DFT results

CsCl-type MnPd (+1% biaxial strain in the (110) plane) was studied in mBEEF (remark: not the ground state), where its DOS within ~0.2 eV of EF equals 0.515 states/eV per atom, its spin polarisation in the vicinity of the Fermi level equals -39.88 % and its max. atomic spin moment ms equals 4.233 μB. In experiments on unstrained MnPd (P4/mmm), the ordered moment is 4.4 μB (for Mn, neutron diffraction).